Within rigid-ion Morse (force field), MgCa2O3 (P-3m1) is found to have a K0 of 130 GPa.
K2NiF4-type MgRb2F4 (I4/mmm) was studied in r2SCAN+D3(BJ), where its volume per atom equals 15.8 Å3/atom.
Within rVV10, PtSeSO8 (Cm) (+0.8% (010) biaxial strain) (remark: without LO-TO splitting) is found to have a highest Γ-point phonon frequency of 1249 1/cm.
ZrHfCSb (P63mc) was studied in PET-OMat-S (machine-learned potential), where its elastic constant C44 equals 89.62 GPa, its Poisson's ratio (Hill) equals 0.293, its polycrystalline P-wave velocity equals 4.890 km/s, its transverse sound velocity vt of the polycrystalline aggregate equals 2.647 km/s and its ΘD (elastic) equals 337.1 K.